DFT results

potassium chloride by DFT (PBEsol) => static ε_r 5 [expt.: static permittivity = 5.03 (298 K, at 10 kHz)]
Ba2ZrPbO6 (Fm-3m), +2% biaxial strain in the (111) plane by DFT (PBEsol) => computed energy band gap 2.0 eV